Simulation summary

According to r2SCAN with HSE06 band edges, interstitial Ta in Si2ON2 (Cmc21) (remark: further charges may be stable) has an unpaired electron count at charge +4 of 1, an unpaired electron count at charge +3 of 2, an unpaired electron count at charge +2 of 1, an unpaired electron count at charge -1 of 0.00, an unpaired electron count at charge -2 of 1 and an unpaired electron count at charge -3 of 0.00.

At the r2SCAN with HSE06 band edges level, O at the P position in ordered In0.75Ga0.25P (P-43m) shows an unpaired electron count at charge +1 of 0.00, an unpaired electron count at charge 0 of 1 and an unpaired electron count at charge -1 of 0.00.